Computed values

r²SCAN predicts that tetragonal Nb$_6$TlIn (space group P$\bar{4}$m2) (m/n superlattice, m = 2, n = 2) has a theoretical band gap of 0.00 eV.

PBEsol predicts that Sc2Os3Co (space group R-3m) has a formation energy of -0.35 eV/atom.